formula  symmetry  method  remark  net spin moment [Bohr magnetons per atom]
Ba2Pd6Si  P-3m1  r2SCAN  -  0.0
Ca6Y2O9  P-31m  r2SCAN  -  0.0
NaLuPt6Ag2B2  P6/mmm  r2SCAN  -  0.0
Na3Sc8Zr3S16  R3m  r2SCAN  -  0.0
Ba2Ru2Cu4As3P2  I4/mmm  r2SCAN  -  0.0
Cs2Sc9Te12  P-31m  r2SCAN+rVV10  -  0.0
TiNbV2O9F  P4/n  r2SCAN+U+rVV10  -  0.0
CaGeN2  R-3m  HSE06  -  0.0
KMo14Se4  P4/mmm  r2SCAN  -  0.0
RbZn4As3  P4/mmm  r2SCAN+rVV10  -  0.0
Li5V4B10F2  R-3m  r2SCAN  -  0.0
Ti6TaPd9  Pmma  r2SCAN  the magnetic order is undecided  0.3
Sr15Be(O2)16  Cm  r2SCAN0  -  0.0
Ag3Fe3Ga2Se8  P-4  r2SCAN  -  0.0
Ru2Ir3ZnAlSi3  C2/m  r2SCAN  -  0.0
Pb6Sc7Hf8N12  P-3m1  r2SCAN  -  0.0
Sr2HfGeO6  I4/m  r2SCAN  -  0.0
rhombohedral Ir3Te8  -  r2SCAN  -  0.0
Ga2ThI6  P21/c  r2SCAN+rVV10  -  0.0
FeCr3N4  P4/mmm  r2SCAN  -  0.0
Li3VO4  Pnma  r2SCAN+U  -  0.0
Sc2V3Si4  Pnma  r2SCAN  -  0.0
Pa2CBr  R-3m  r2SCAN+rVV10  -  0.0
Ca7Ti8TcO24  Pm  r2SCAN  the magnetic order is undecided  0.1
Y2ZnF8  C2  r2SCAN  -  0.0
CuMg2AlS4  Pmn21  r2SCAN  -  0.0
In3BiTe  P21/m  r2SCAN+rVV10  -  0.0
ScMoO3  Pnma  r2SCAN  -  0.0
Li3GaO3  R-3  r2SCAN+rVV10  -  0.0
FePtAl  P63/mmc  r2SCAN  -  1.0
Pt4In  Cmmm  r2SCAN  -  0.0
ordered Zn2NBr0.5Cl0.5  I-42m  r2SCAN  -  0.0